Calculated properties

gas-phase dissociation GeH(NMe2)2⁻ → Ge(NMe2)2⁻ + H / ωB97M-V//ωB97X-D3(BJ) (remark: not checked against measurements) / dissociation energy at 0 K: 2.93 eV
PO₂⁺ + OH dissociation channel of isolated PO₂(OH)⁺ / ωB97M-V//ωB97X-D3(BJ) (remark: not checked against measurements) / dissociation energy at 0 K: 3.40 eV
gas-phase dissociation InMe(SMe)⁺ → InMe + SMe⁺ / ωB97M-V//ωB97X-D3(BJ) (remark: not checked against measurements) / dissociation energy at 0 K: 4.43 eV
gas-phase dissociation Ta(SiCl3)Cl4⁻ (rearranged) → TaCl4 + SiCl3⁻ / ωB97M-V//ωB97X-D3(BJ) (remark: not checked against measurements) / dissociation energy at 0 K: 1.97 eV
gas-phase dissociation NHEt⁺ (rearranged) → CH2=NH⁺ + CH3, parent molecule: ethylaminyl radical / ωB97M-V//ωB97X-D3(BJ) (remark: not checked against measurements) / dissociation energy at 0 K: 5.43 eV
gas-phase release of a singly charged bromine cation from SBr₂⁺ to form SBr / ωB97M-V//ωB97X-D3(BJ) (remark: not checked against measurements) / dissociation energy at 0 K: 4.56 eV
gas-phase dissociation SiF(OEt)⁻ → SiF + OEt⁻ / ωB97M-V//ωB97X-D3(BJ) (remark: not checked against measurements; the ion is at best metastable) / dissociation energy at 0 K: 3.31 eV
gas-phase fragmentation of the WO₂Br₂⁻ anion to WOBr₂⁻ and atomic oxygen / ωB97M-V//ωB97X-D3(BJ) (remark: not checked against measurements) / dissociation energy at 0 K: 7.18 eV
gas-phase fragmentation of the PtCl₂(CO)⁻ anion to PtCl(CO)⁻ and atomic chlorine / ωB97M-V//ωB97X-D3(BJ) (remark: not checked against measurements) / dissociation energy at 0 K: 2.25 eV
gas-phase dissociation GeCp2⁻ (rearranged) → GeCp + Cp⁻ / ωB97M-V//ωB97X-D3(BJ) (remark: not checked against measurements) / dissociation energy at 0 K: 1.11 eV
gas-phase dissociation AlMe2(OH)⁻ → AlMe2 + OH⁻ / ωB97M-V//ωB97X-D3(BJ) (remark: not checked against measurements; the ion is at best metastable) / dissociation energy at 0 K: 3.74 eV
the gas-phase dissociation SbH2(SiH3)⁻ → SbH(SiH3) + H⁻ / ωB97M-V//ωB97X-D3(BJ) (remark: not checked against measurements; the ion is at best metastable) / dissociation energy at 0 K: 1.86 eV
gas-phase dissociation Se(iPr)2⁺ → Se(iPr) + iPr⁺ / ωB97M-V//ωB97X-D3(BJ) (remark: not checked against measurements) / dissociation energy at 0 K: 1.90 eV
gas-phase dissociation BCl(OtBu)⁺ → B(OtBu) + Cl⁺ / ωB97M-V//ωB97X-D3(BJ) (remark: not checked against measurements) / dissociation energy at 0 K: 10.06 eV
gas-phase release of a singly charged chlorine cation from GeCl₃(NH₂)⁺ to form GeCl₂(NH₂) / ωB97M-V//ωB97X-D3(BJ) (remark: not checked against measurements) / dissociation energy at 0 K: 6.91 eV
gas-phase release of a singly charged chlorine cation from HfCl(OH)₂⁺ to form Hf(OH)₂ / ωB97M-V//ωB97X-D3(BJ) (remark: not checked against measurements) / dissociation energy at 0 K: 11.16 eV
the gas-phase dissociation SeH(NMe2)⁺ → SeH⁺ + NMe2 / ωB97M-V//ωB97X-D3(BJ) (remark: not checked against measurements) / dissociation energy at 0 K: 4.04 eV
gas-phase dissociation Co(CO)(NO)(NCMe)⁺ → Co(CO)(NCMe)⁺ + NO, NCMe: acetonitrile / ωB97M-V//ωB97X-D3(BJ) (remark: not checked against measurements; spin-contaminated) / dissociation energy at 0 K: 0.75 eV
gas-phase fragmentation of the CF₂ClI⁻ anion to CF₂Cl⁻ and atomic iodine / ωB97M-V//ωB97X-D3(BJ) (remark: not checked against measurements) / dissociation energy at 0 K: 1.36 eV
the gas-phase dissociation EtSH⁻ (in loosely held pieces) → CH2CH2SH⁻ (as loosely held pieces) + H, parent molecule: ethanethiol / ωB97M-V//ωB97X-D3(BJ) (remark: not checked against measurements; the ion is at best metastable) / dissociation energy at 0 K: 1.53 eV
breakup of free NH₂OH⁻ (a cluster of weakly interacting fragments) into the HONH⁻ anion and neutral H, parent molecule: hydroxylamine / ωB97M-V//ωB97X-D3(BJ) (remark: not checked against measurements; the ion is at best metastable) / dissociation energy at 0 K: 3.38 eV
gas-phase dissociation Nb(NMe2)4⁺ → Nb(NMe2)3 + NMe2⁺ / ωB97M-V//ωB97X-D3(BJ) (remark: not checked against measurements; a ground state's spin is unsure; the ion is taken intact, though it has a lower isomer) / dissociation energy at 0 K: 7.41 eV
gas-phase dissociation nOctSH⁻ (in loosely held pieces) → CH3CH2CH2CH2CH2CH2CH2⁻ + CH2SH, parent molecule: 1-octanethiol / ωB97M-V//ωB97X-D3(BJ) (remark: not checked against measurements; the ion is at best metastable) / dissociation energy at 0 K: 2.98 eV
gas-phase fragmentation of the Sn(O)H⁻ anion to SnH⁻ and atomic oxygen / ωB97M-V//ωB97X-D3(BJ) (remark: not checked against measurements) / dissociation energy at 0 K: 4.72 eV